Calculated properties

According to PBEsol+U, CaCu3Si4O12 in Im-3 has a net magnetization of 0.15 μ_B/atom. At the r²SCAN+rVV10 level, LaCrCl5F in I4mm shows a net magnetization of 0.38 μ_B/atom.